Computed values

Conduction electrons in SrAg2SiSe2S2 (C2) was studied in HSE06 + SOC, where its Seebeck coefficient at 300 K (doping 1e+18 per cm³) equals -318 μV/K, its Seebeck coefficient at 300 K (doping 1e+19 per cm³) equals -140 μV/K and its Seebeck coefficient at 300 K (doping 1e+20 per cm³) equals -38 μV/K.

Mg3MoO6 (R3) was studied in r2SCAN (remark: signs depend on the cell's orientation), where its second-harmonic coefficient (d33) equals 6.30 pm/V, its second-harmonic coefficient (d31) equals -2.15 pm/V, its second-harmonic coefficient (d11) equals 1.26 pm/V and its second-harmonic coefficient (d22) equals -0.52 pm/V.

LaPt2B (P6_222) was studied in r2SCAN + SOC (remark: The undoped crystal's own electrons and holes change the coefficient by 10 μV/K or more up to 10²¹ per cm³ at 300 K, up to 10²¹ at 600 K and up to 10²¹ at 900 K, and the second set's often at heavier doping and lower temperature too. Those values, of which some even have their sign reversed, hang on the overlap, and on giving electrons and holes the same relaxation time. r2SCAN can close a real gap. HSE06 gives these bands no gap), where its undoped conductivity over relaxation time (a, 300 K) equals 100 ×10¹⁸ per Ω m s, its undoped conductivity over relaxation time (a, 600 K) equals 100 ×10¹⁸ per Ω m s, its undoped conductivity over relaxation time (a, 900 K) equals 100 ×10¹⁸ per Ω m s, its undoped conductivity over relaxation time (c, 300 K) equals 170 ×10¹⁸ per Ω m s, its undoped conductivity over relaxation time (c, 600 K) equals 170 ×10¹⁸ per Ω m s and its undoped conductivity over relaxation time (c, 900 K) equals 170 ×10¹⁸ per Ω m s.

Within r2SCAN, Pr2Zn6Ge3 (P-62m) is found to have a highest phonon frequency of 250 cm-1, a mean phonon frequency of 137 cm-1, a Debye temperature of the mean phonon frequency of 264 K, a widest phonon gap of 16 cm-1, a zero point energy of 25.5 meV/atom and an isochoric specific heat at 298 K of 0.295 J/(g K).

Within r2SCAN, ordered Mg0.5Zn0.5S (P-4m2) is found to have a mean linear thermal expansion (100 K) of 1.2 ppm/K, a mean linear thermal expansion (200 K) of 4.9 ppm/K, a mean linear thermal expansion (300 K) of 6.3 ppm/K, a mean linear thermal expansion (400 K) of 6.9 ppm/K, a mean linear thermal expansion (500 K) of 7.2 ppm/K and a mean linear thermal expansion (700 K) of 7.5 ppm/K.

Valence-band holes in CaYCuSeS2 (Cmcm) was studied in HSE06 + SOC, where its Seebeck coefficient at 900 K (doping 1e+18 per cm³) equals 710 μV/K, its Seebeck coefficient at 900 K (doping 1e+19 per cm³) equals 512 μV/K, its Seebeck coefficient at 900 K (doping 1e+20 per cm³) equals 316 μV/K and its Seebeck coefficient at 900 K (doping 1e+21 per cm³) equals 133 μV/K.

Within r2SCAN+rVV10, KBaPS4 (Pnma) is found to have a rms displacement along one axis at 298 K (K) of 0.202 Å, a rms displacement along one axis at 298 K (Ba) of 0.123 Å, a rms displacement along one axis at 298 K (P) of 0.120 Å and a rms displacement along one axis at 298 K (S) of 0.149 Å.

Within r2SCAN+rVV10, HfZrSeS5 (Pm) (at 600 kelvin) is found to have a median free path (heat carriers) of 32 nm, a median speed (heat carriers) of 2.4 km/s and a median lifetime (heat carriers) of 11 ps.